With ωB97M-V/SMD//B3LYP-D4 with no outer waters, we obtain for the neutral complex [Zn(NO3)2(H2O)4] in water (octahedral, singlet, ligand bound by 2 O; ligand, in any protonation state: nitrate) a Wiberg bond order from Zn to the ligand's O of 0.11, a lowest Wiberg bond order from Zn to water of 0.11 and a highest Wiberg bond order from Zn to water of 0.12.
With ωB97M-V/SMD//B3LYP-D4 with no outer waters, we obtain for aqueous [Zn(NO3)(H2O)5]⁺ (octahedral, singlet, ligand bound by 1 O; ligand, in any protonation state: nitrate) a Wiberg bond order from Zn to the ligand's O of 0.11, a lowest Wiberg bond order from Zn to water of 0.11 and a highest Wiberg bond order from Zn to water of 0.12.